{"compound": "C23H13Cl2NO", "space_group": "P-1", "method": "HSE06 hybrid DFT", "calculated least direct gap [eV]": 2.25, "calculated band gap with spin-orbit coupling [eV]": 2.25}
{"compound": "NiGdLiGe", "space_group": "F-43m, #216", "method": "r2SCAN meta-GGA", "calculated least direct gap [eV]": 1.03}
{"compound": "MgBaTe2O7", "space_group": "Ama2, #40", "method": "HSE06 hybrid DFT", "calculated least direct gap [eV]": 3.83, "calculated band gap with spin-orbit coupling [eV]": 3.81, "calculated least direct gap with spin-orbit coupling [eV]": 3.83}
{"compound": "PdCoNa2O4", "space_group": "P2/m, #10", "method": "HSE06 hybrid DFT", "calculated least direct gap [eV]": 2.43}
{"compound": "crawfordite (Na3SrCO7P)", "method": "HSE06 hybrid DFT", "calculated least direct gap [eV]": 6.26, "calculated band gap with spin-orbit coupling [eV]": 6.26}
{"compound": "SnInMnCl5", "space_group": "C2/c, #15", "method": "HSE06 hybrid DFT", "calculated least direct gap [eV]": 4.01, "calculated band gap with spin-orbit coupling [eV]": 3.74}
{"compound": "PdCdCsF5", "space_group": "Imma, #74", "method": "r2SCAN meta-GGA", "calculated least direct gap [eV]": 1.35}
{"compound": "SrNa3B5O10", "space_group": "P-1, #2", "method": "HSE06 hybrid DFT", "calculated least direct gap [eV]": 6.53, "calculated band gap with spin-orbit coupling [eV]": 6.42}